Computed values

interstitial H at the coincidence interface of NiAl(110) with bcc Ta(110) (one solute atom per 0.70 nm², matched at 2:3 surface cells, rotated by 0°, Ta strained by 0.1% and 0.1%) was studied in DFT-r2SCAN (remark: this method missed its lab check; an idealized interface, with no sites tried inside the Ta; the conductor would break within itself first), where its change in ideal work of separation per segregant atom, Rice-Wang thermodynamic model, segregant on the Ta fracture surface (negative if embrittling) equals -0.77 eV and its change in ideal work of separation per area, solute remaining on the Ta surface equals -0.18 J m⁻². Ru (hcp) sigma-7 (213̄0)[0001] symmetric tilt boundary containing P (solute coverage of one atom per 0.61 nm²) was studied in RPBE (remark: only its sign in r2SCAN was checked against measurements; the host has moments that may be an artifact), where its solute-induced change in the work of separation per solute atom in the Rice-Wang model, lowest-energy site on either fracture surface (negative = embrittling) equals -1.12 eV. Ru on the Ti site at the (011) twin boundary in C54 TiSi₂ (one impurity atom per 1.13 nm², a being the shortest cell edge and c the longest) was studied in DFT-PBEsol (remark: not checked against measurements), where its solute-induced change in the work of separation per solute atom in the Rice-Wang model, lowest-energy site on either fracture surface (negative = embrittling) equals -0.80 eV. Within DFT-PBEsol, grain-boundary Si in bcc W, S3 (111)[11̄0] symmetric tilt boundary (solute coverage of one atom per 0.70 nm²) (remark: only its sign in r2SCAN was checked against measurements) is found to have a solute-induced change in the work of separation per solute atom in the Rice-Wang model, lowest-energy site on either fracture surface (negative = embrittling) of -0.56 eV. Within RPBE, S at the Σ3 (112)[1-10] symmetric tilt grain boundary in fcc Cu (one solute atom per 0.63 nm²) (remark: only its sign in r2SCAN was checked against measurements) is found to have a solute-induced change in the work of separation per solute atom in the Rice-Wang model, lowest-energy site on either fracture surface (negative = embrittling) of -1.85 eV. W at the coincidence interface of Mo(110) with Ti-terminated TiN(111) (one solute atom per 0.98 nm², matched at 14:13 surface cells, rotated by 0.8°, TiN strained by 0.2% and -2.7%) was studied in DFT-r2SCAN (remark: this method missed its lab check; an idealized interface, with no sites tried inside the TiN), where its solute-induced change in the work of separation per solute atom in the Rice-Wang model, solute on the TiN side after fracture (negative = embrittling) equals 2.84 eV and its shift in the work of separation per unit interface area due to segregation, for cleavage leaving the solute on TiN equals 0.46 J m⁻². Within DFT-PBEsol, Mn_Ni at the Σ5 (310)[001] STGB of CsCl-type NiAl (solute coverage of one atom per 0.78 nm²) (remark: not checked against measurements) is found to have a ΔW_sep per solute atom (Rice-Wang), as-cleaved solute site, negative for embrittlement of 0.44 eV. Within RPBE, S_Al substitutional defect at the coincidence-site interface of NiAl(110) and cubic (3C) SiC(111) with Si termination (A = 1.16 nm² per solute, coincidence lattice of 10:14 surface meshes, azimuthal rotation 10.9°, SiC strained by 1.4% and -0.6%) (remark: the same calculation in r2SCAN missed its lab check; an idealized interface, with no sites tried inside the SiC) is found to have a solute-induced change in the work of separation per solute atom in the Rice-Wang model, solute on the NiAl side after fracture (negative = embrittling) of -0.25 eV.